Computed values

Zr on Mg's site in MgZnO2 (space group Pmc21) (an ordered alloy) was studied in DD-RSH-CAM (remark: this charge state isn't settled), where its distance between Zr and its nearest neighbor O in the +2 charge state equals 1.97 angstrom and its Zr displacement from the ideal lattice site, charge state +2 equals 0.08 angstrom.
Zr on Ti's site in rhombohedral BaTiO3 (space group R3m) was studied in HSE06 (remark: this charge state isn't settled), where its distance between Zr and its nearest neighbor O in the +1 charge state equals 2.03 angstrom, its Zr displacement from the ideal lattice site, charge state +1 equals 0.19 angstrom, its distance between Zr and its nearest neighbor O in the 0 charge state equals 2.04 angstrom and its Zr displacement from the ideal lattice site, charge state 0 equals 0.18 angstrom.
Within DD-RSH-CAM, a Zr-on-Si substitution (ZrSi) in zircon-type HfSiO4 (remark: this charge state isn't settled) is found to have a distance between Zr and its nearest neighbor O in the -1 charge state of 1.95 angstrom, a Zr displacement from the ideal lattice site, charge state -1 of 0.00 angstrom, a distance between Zr and its nearest neighbor O in the -2 charge state of 1.91 angstrom, a Zr displacement from the ideal lattice site, charge state -2 of 0.37 angstrom, a distance between Zr and its nearest neighbor O in the -4 charge state of 1.96 angstrom and a Zr displacement from the ideal lattice site, charge state -4 of 0.25 angstrom.